DFT results

[rVV10] monoclinic manganese rhodium oxide MnRhO₄ in P2₁, monoclinic: magnetic moment per atom = 0.3 μ_B/atom
[r2SCAN meta-GGA] tetragonal intermetallic SmPt₂Zn₂ in P4/mmm, tetragonal: magnetic moment per atom = 1.2 μ_B/atom